First-principles data

DFT-r2SCAN run on Ba2CeO4 (Imma, orthorhombic) finished: calculated bandgap = 2.48 eV
DFT-r2SCAN run on Tl3MgOF5 (I4mm, tetragonal) finished: ΔEf = -2.24 eV per atom
r2SCAN+rVV10 run on La2Pt3Pb2Bi2 (I-4m2, tetragonal) finished: D_calc = 11.65 g cm⁻³, cohesive energy Ec = 5.01 eV per atom, electronic DOS g(EF) = 0.42 per eV per atom
DFT-r2SCAN run on SrAu2O4 (I4_1/a, tetragonal) finished: D_calc = 9.21 g cm⁻³, energy above the convex hull of competing phases = -220 meV atom⁻¹, cohesive energy Ec = 4.10 eV per atom